Simulation summary

crystal & symmetry & case & functional & remark & result & observed \\
\hline
PbCr2GeO6 & P4mm & - & DFT-PBE & - & magnetization M 0.40 μ_B/atom & - \\
LaPd2In & #194 & 2 GPa & DFT-PBEsol & doubtful: the average over energy may be far from the value at the Fermi level itself, and can even change the other way & average DOS within approximately ±0.2 eV of the Fermi level 0.518 states/eV per atom & - \\
BaFe2TiO6 & #146 & under uniaxial strain of -1% in the [0001] direction & DFT-PBEsol & - & harmonic average of the effective mass of holes over crystal directions 1.693 mₑ; maximum local spin moment 3.605 Bohr magnetons; strain-induced change in total energy 0.734 meV/atom; uniaxial normal stress (compression negative) -1.842 GPa & - \\
HfCoGa5 & #123 & +1% biaxial strain parallel to (001) & DFT-PBE & - & average DOS within approximately ±0.2 eV of the Fermi level 0.382 states/eV per atom; strain-induced change in total energy 1.842 meV/atom; mean in-plane stress σ∥ (positive = tensile) 1.849 GPa & - \\
NaBaTiBiO6 & #216 & 6 GPa & DFT-r2SCAN & - & cell parameter a 8.000 Å; calculated density 6.658 g/cm3; mean nearest-neighbor separation 2.129 Å; minimum first-shell distance around Na 2.829 Å; longest Na bond length in the first coordination shell 2.829 Å; dilatation ΔV/V -3.513 % & - \\
Y2CuGa8 & P4/mmm & - & PET-OMat-S (machine-learned potential) & - & elastic constant C44 35.99 GPa; isotropic Poisson ratio (VRH) 0.284; vL (polycrystal) 4.143 km s⁻¹; polycrystalline shear wave velocity 2.274 km s⁻¹; Debye temperature from elastic wave velocities 283.0 K & - \\
β-Sn & - & 1 GPa & DFT-PBEsol & - & average DOS within approximately ±0.2 eV of the Fermi level 0.457 states/eV per atom; avg. Fermi velocity vF 13.10 10⁵ m/s; isotropically averaged Drude plasma energy 9.287 eV; ħω_p,ab 9.558 eV; free-carrier plasma energy in the c direction 8.719 eV; ⟨ρλ⟩ (orientational average) 8.125 10⁻¹⁶ Ω m² & - \\
BaSr2Ti3O9 & #164 & +2.25% biaxial strain parallel to (0001) & rigid-ion Morse (force field) & - & V/N 12.8 Å³/atom & - \\
Ge3Si & C2/m & +0.8% biaxial strain in the (100) plane & PET-OMAD-S (machine-learned potential) & without LO-TO splitting & highest-frequency Γ mode without LO–TO splitting 437 1/cm & - \\
AgCuGa2Se4 & I-4 & -1% biaxial strain in the (001) plane & DFT-PBEsol & - & strain-induced change in total energy 1.002 meV/atom; mean in-plane stress σ∥ (positive = tensile) -0.691 GPa & - \\
rutile TiO2 & - & - & DFT (LDA) & - & min. optical phonon freq. at Γ (imag. as negative) 110.3 1/cm; orientationally averaged electronic relative permittivity εr,∞ 8.027; n_avg (long-wavelength limit, mean over directions) 2.833 & electronic permittivity = 7.37 (rutile, weighted mean over directions), refractive index = 2.71 (rutile, average) \\
CaBAs & #12 & -3.6% (001) biaxial strain, out-of-plane dimension fixed & DFT-r2SCAN & - & average DOS within approximately ±0.2 eV of the Fermi level 0.683 states/eV per atom; strain-induced change in total energy 20.34 meV/atom; mean in-plane stress σ∥ (positive = tensile) -4.407 GPa & - \\